First-principles data

C2H12F6N2O6P2U2 (P-1), (0 1 1) surface plane, top layer HF, then H and O, from the bulk band edges
functional: r2SCAN+rVV10
ionization potential: 4.62 eV